{"formula": "CuMgInTe3", "sg": "Cm", "case": "(51-2) slab", "xc": "r2SCAN meta-GGA", "surface energy [J/m²]": 0.36}
{"formula": "Te5O4F22", "sg": "I41/a", "case": "(112) slab", "xc": "r2SCAN+rVV10", "surface energy [J/m²]": 0.13}
{"formula": "CsI3 (caesium triiodide)", "sg": "Pnma", "case": "(011) slab", "xc": "r2SCAN+rVV10", "surface energy [J/m²]": 0.19}
{"formula": "InAlN2", "sg": "Pna21", "case": "(010) surface", "xc": "r2SCAN meta-GGA", "surface energy [J/m²]": 1.95}
{"formula": "C15 Laves phase CeIr2", "case": "(311) slab", "xc": "DFT (PBEsol)", "surface energy [J/m²]": 2.06}
{"formula": "HfZr2O", "sg": "C2/c", "case": "(11-1) surface", "xc": "r2SCAN meta-GGA", "surface energy [J/m²]": 2.05}
{"formula": "Ca23ZnSn4O32", "sg": "Cmmm", "case": "(001) surface", "xc": "DFT (PBEsol)", "surface energy [J/m²]": 0.72}
{"formula": "Heusler CuAuZn2", "case": "(211) slab", "xc": "DFT (PBEsol)", "surface energy [J/m²]": 1.20}